Simulation summary

Nb1 O5 V1 in Cm, #8, (010) slab, 3.7 Å thick film by GGA-PBEsol => ionization potential 6.9 eV
Ca1 S1 Sr1 Te1 in R3m, #160, (11-20) slab, 6.6 Å thick film by PBE0@PBE => CBM depth below vacuum 2.1 eV
SnPt3S4Se4 in P2/m by rVV10 => lattice parameter a 6.476 Å, cell length b 3.740 Å, cell parameter along the c axis 10.72 Å
Cu2O in Cmme, Cl substituting for O, under +2.4% of biaxial strain in the (110) plane, 1 in 8 by MACE-MPA-0 (machine-learned potential) => ΔE_sub 2.5 eV
ordered CdSe0.5Te0.5 in P3m1, #156, Te(Se)^{×} center, 36-atom supercell, referenced to the pure elements by LAK (remark: doubtful: it includes the strain energy of another functional's geometry) => ΔEf 0.5 eV
Zr3Si3N8 in R3 by GGA-PBE (remark: doubtful: it includes the strain energy of another functional's geometry) => formation energy per atom -1.0 eV atom⁻¹
PtSiCSn in R3m, As substituting for Sn (3-fold site), 25% As by LDA => DOS near EF (about ±0.4 eV) 0.246 states/eV per atom
manganese(II) chromite in I4_1md, #109 by GGA-PBEsol => lattice parameter a 5.944 Å, cell parameter along the c axis 8.188 Å
W3MoTe8 in Pm, Bi substituting for Te (site 6 of 8), 12.5% Bi by PBE+D3(BJ) => lattice parameter a 6.281 Å, cell length b 3.468 Å, cell parameter along the c axis 13.37 Å, avg. dopant–NN distance (3 neighbors) 2.853 Å, relative variation of the volume per atom -0.466 %
lithium metaborate in I-42d, #122, (110) slab, 6.0 Å thick film by PBEsol+D3 (remark: doubtful: it includes the strain energy of another functional's geometry) => surface energy per unit area 1.3 J/m2
Al1 As3 Ga1 In2 N1 in Pm, #6 by MACE-MPA-0 (machine-learned potential) => V/N 23 Å³ per atom
As2 Cd1 Pb2 in Cmc2_1, #36 by GGA-PBE => min. optical phonon freq. at Γ (imag. as negative) 26.75 1/cm
Co3Al8 in C2/m, neutral Al vacancy (site 4 of 4), 33-atom cell, Co-rich by SevenNet-0 (machine-learned potential) => ΔEf -0.9 eV
Al3 As2 Ga2 In3 P6 in P1, #1 by GGA-PBEsol => formation energy per atom -0.4 eV atom⁻¹
Bi1 Sb1 Te3 in R3m, #160 by PET-MAD-S 1.6+D3(BJ) (machine-learned potential) => V/N 34 Å³ per atom
eitelite Na2MgC2O6 by GGA-PBE => relative permittivity εr (electronic contribution, averaged over directions) 2.475, directionally averaged long-wavelength refractive index 1.573, birefringence Δn (ne − no) -0.166 [experiment: refractive index = 1.45 (eitelite, at 589 nm, along c)]
bcc indium metal, (001) slab, 9.3 Å thick film by LDA+SOC (remark: doubtful: the k-mesh, or the interpolation on it, may be too coarse) => DOS near EF (about ±0.2 eV) 0.475 states/eV per atom
ordered In0.5Ga0.5Se in P6_3mc, #186, sheet, 2 layers thick by LDA (remark: doubtful) => CBM depth below vacuum 4.6 eV
Ge2 Pd3 Pt1 Si2 in Pm, #6, Sn(Ge) center (site 1 of 2), 12.5% Sn-doped by GGA-PBEsol => DOS near EF (about ±0.4 eV) 0.276 states/eV per atom
CoIr in P4/nmm by GGA-PBE => DOS near EF (about ±0.4 eV) 1.239 states/eV per atom, spin polarization ratio near the Fermi energy -33.73 %, largest atomic spin magnetic moment 1.740 Bohr magnetons
scheelite-type yttrium orthoarsenate in I4_1/a, #88, Hf(Y) center, substituted fraction x = 1/4 by WC => total magnetization of the cell 1 Bohr magnetons, largest atomic spin magnetic moment 0.234 Bohr magnetons
corundum V2O3 in R-3c, (0001) surface, 4.7 Å film by GGA-PBEsol => net magnetic moment μ 0.8 μB per atom
ordered InP0.2As0.8 in I-4m2, #119 by GGA-PBEsol => V/N 28 Å³ per atom
ilmenite nickel titanium trioxide in R-3, #148, (0001) slab, 9.0 Å thick film by GGA-PBE (remark: not the ground state) => ionization potential 7.3 eV
ZrO2 in P42/nmc, (100) surface, 5.4 Å film by revPBE => calculated Eg 2.7 eV [experiment: bulk ZrO2 (tetragonal, P42/nmc): band gap = 5.8 eV]
SrIrO3 in Cmcm, neutral Ir vacancy, 30-atom cell, from the pure elements by r²SCAN+rVV10 (remark: doubtful: it includes the strain energy of another functional's geometry) => ΔEf 3.3 eV
S4 Si1 Ti1 in P-4m2, #115 by PBE0 => calculated Eg 2.3 eV
rock-salt NbC in Fm-3m, Mo substituting for Nb, 1 in 16 by GGA-PBEsol => ΔE_sub 1.4 eV
Ta4MoWC2N4 in Cm by SCAN => DOS near EF (about ±0.4 eV) 0.107 states/eV per atom
ordered Si0.5Ge0.5 in Imm2, #44 by GGA-PBEsol => calculated lowest direct bandgap 1.038 eV
WGeSi in Cm by r²SCAN => formation energy per atom -0.1 eV atom⁻¹
Ba1 Fe2 Se3 in Pnma, #62, (001) slab, 4.5 Å thick film by GGA-PBE (remark: not the ground state) => largest atomic spin magnetic moment 3.363 Bohr magnetons